Simulation summary

Sc2ZrNi3Al3 [#38]
functional: r²SCAN
imaginary part of the interband dielectric function at 3 eV: 14
imaginary part of the interband dielectric function at 5 eV: 7.6

ScIn2F6 [#2]
functional: r²SCAN
imaginary part of the interband dielectric function at 3 eV: 0.27
imaginary part of the interband dielectric function at 5 eV: 0.68

CaMg7Ag5 [Imm2]
functional: r²SCAN
imaginary part of the interband dielectric function at 0.5 eV: 149
imaginary part of the interband dielectric function at 0.75 eV: 60
imaginary part of the interband dielectric function at 1 eV: 42
imaginary part of the interband dielectric function at 1.25 eV: 20
imaginary part of the interband dielectric function at 1.5 eV: 12
imaginary part of the interband dielectric function at 2 eV: 5.9

CaAu11In [#12]
functional: r²SCAN
imaginary part of the interband dielectric function at 0.5 eV: 99
imaginary part of the interband dielectric function at 0.75 eV: 53
imaginary part of the interband dielectric function at 1 eV: 41
imaginary part of the interband dielectric function at 1.25 eV: 31
imaginary part of the interband dielectric function at 1.5 eV: 21
imaginary part of the interband dielectric function at 2 eV: 10